r2SCAN meta-GGA run on tetragonal Ba3Tb2O5Cl2 (I4/mmm) (remark: 4f moments left out) finished: net magnetic moment = 0.00 μB per atom